Mo₂Ti₂S₅Se₃ (P3m1, #156), neutral vacancy on the molybdenum sublattice (next to 3 S and 3 Se), 36-atom cell / r²SCAN+D3(BJ) / DOS within ~0.4 eV of E_F: 0.391 states/eV per atom
C40 chromium disilicide, yttrium substituting for chromium, 1 in 9 / DFT (r2SCAN) / computed energy gap between occupied and unoccupied states: 0.000 eV
Sn₂AuPd₉ (P4/mmm, #123), neutral tin-on-palladium antisite defect (site 1 of 4), 24-atom cell, from the pure elements / DFT (PBEsol) / formation energy: -1.70 eV
Li2FeAlO4 (Pmn21), neutral Li vacancy, 32-atom cell, from the pure elements / WC (remark: doubtful: it includes the strain energy of another functional's geometry) / formation energy: 4.54 eV